Calculated properties

## Sn2Pb2SeS3, two-dimensional crystal
PBEsol results
remark: doubtful
ionization potential: 4.05 eV

## MoW2NbSe8 (space group Pmm2), neutral Mo antisite on the W site (Mo_W) (site 1 of 2), 24-site supercell, all Δμ = 0 relative to the elemental phases
LDA results
remark: doubtful: it includes the strain energy of another functional's geometry
formation energy: -0.38 eV

## (0001)-oriented Fe2Mn surface (space group P-3m1), 9.5 Å thick film
PBE results
remark: doubtful
density of states within about 0.2 eV of the Fermi level: 1.129 states/eV per atom
spin polarisation near the Fermi level: -13.02 %
largest spin moment on one atom: 2.813 μB

## tetragonal perovskite PTO
PBE results
static dielectric constant: 33.2
measured: static permittivity 200 (ceramic, approximate)

## (001)-oriented MnP-type nickel monosilicide surface, 8.4 Å thick film
PBE results
mean distance to the nearest neighbour: 2.278 Å
distance between the film's outermost nuclei: 6.937 Å
shortest distance between two atoms: 2.243 Å

## (110)-oriented chalcopyrite SnBeP2 surface, 9.5 Å thick film
r2SCAN+D3(BJ) results
ionization potential: 5.45 eV

## (001)-oriented alpha-cesium perrhenate surface (space group I41/amd), 7.3 Å thick film
r2SCAN results
mean distance to the nearest neighbour: 1.959 Å
distance between the film's outermost nuclei: 5.533 Å
shortest distance between two atoms: 1.737 Å

## Ga2PSb (space group P3m1)
PET-OMAD-S (machine-learned potential) results
formation energy: -0.19 eV per atom